Calculated properties

Ti2ZnN in P63/mmc; DFT-HSE06; bulk modulus B: 155 GPa